First-principles data

## HfZr2MoC2N2 [#6], superlattice with a 2 + 2 repeat
MACE-MPA-0 (machine-learned potential) results
G_Hill: 109.2 GPa
Young's modulus (Voigt–Reuss–Hill average): 284.1 GPa
VRH Poisson's ratio: 0.300
aggregate compressional wave velocity VP: 6.686 km s⁻¹
polycrystalline shear wave velocity: 3.571 km s⁻¹
θD from the mean sound velocity: 514.0 K

## MoTe2 (molybdenum ditelluride), nanosheet, bilayer, parallel stacking, Te over Te
DFT (r2SCAN) results
E_vac − E_VBM: 4.99 eV

## Sn2Pb2Se2TeS [P4/mmm], 2 + 2 superlattice
DFT (PBE) results
ΔHf: -0.41 eV/atom

## In4AlGaN6 (indium aluminum gallium nitride) [#6], superlattice with a 1 + 1 repeat
rSCAN results
remark: doubtful: it includes the strain energy of another functional's geometry
ΔHf: -0.34 eV/atom